{"formula": "beta-CsCl", "case": "S_Cl, on 1 of 16 sublattice sites", "xc": "PW91", "remark": "doubtful: it includes the strain energy of another functional's geometry", "substitution energy [eV]": 3.45}
{"formula": "TiVSi4", "sg": "P21/m", "case": "Cr_V, on 1 of 4 sublattice sites", "xc": "SevenNet-l3i5 (machine-learned potential)", "substitution energy [eV]": 0.54}
{"formula": "olivine-type MgAl2S4", "case": "Ge_Al (4-fold site), on 1 of 8 sublattice sites", "xc": "DFT (PBE)", "remark": "doubtful: it includes the strain energy of another functional's geometry", "substitution energy [eV]": 2.97}
{"formula": "HfZrGe2O8", "sg": "I-4", "case": "Al substituting for Ge (site 2 of 2), 1 in 4", "xc": "DFT (PBEsol)", "substitution energy [eV]": -1.12}